| Compound | Symmetry | Case | Method | Remark | Result |
|---|---|---|---|---|---|
| diamond cubic Si | Fd-3m | Pt on Si's site next to S on Si's site, charge -2, atom: S with 2 Si at 2.10 to 2.11 Å, part of the defect | r²SCAN ΔSCF | such values missed their lab check, which had only other elements; one k-point can split like atoms by about 0.3 eV | initial-state part of the S 2p shift (relative to S on Si's site at charge 0) -2.24 eV |
| dissociation step N$_{2}$H$_{4}$(ad) → 2 NH$_{2}$(ad) on Ir(111) initially covered with 1.9 × 10¹⁴ acac per cm² | - | 1.61 nm² cell, acac: acetylacetonate | rev-vdW-DF2 | - | N-N distance in the transition state (breaking bond) 1.89 Å; magnitude of the transition state's imaginary frequency (rigid slab) 316 cm-1; net Bader charge on the adsorbate in the transition state 0.05 e; zero-point correction to the forward barrier -0.09 eV |
| aluminum vacancy near the Al$_{2}$O$_{3}$/Al$_{0.25}$Ga$_{0.75}$N(0001) interface | - | depth 3.4 Å in Al$_{0.25}$Ga$_{0.75}$N, interface 1 = Ga-polar (0001) Al$_{0.25}$Ga$_{0.75}$N meeting Al$_{2}$O$_{3}$, 4 N nearest neighbours | HISS | one site in one model; the same calculation in HSE06 missed its lab check | effective correlation energy U (charge -1) 0.52 eV; effective correlation energy U (charge -2) 0.64 eV |
| Pd$_{2}$Si | P$\bar{6}$2m | free-standing 0.96 nm diameter [2-1-10] nanowire, 33 atoms per unit cell, composition Pd$_{22}$Si$_{11}$, T = 300 K, transport along the wire axis | PBEsol on rescaled r²SCAN geometries | not checked against measurements; partly reconstructed from the ideal cut; very sensitive to the Fermi level | ballistic conductance (Fermi level shifted by -0.2 eV) 1.13 G₀; ballistic conductance (Fermi level shifted by -0.1 eV) 2.78 G₀; ballistic conductance (Fermi level shifted by +0.1 eV) 1.68 G₀; ballistic conductance (Fermi level shifted by +0.2 eV) 2.06 G₀ |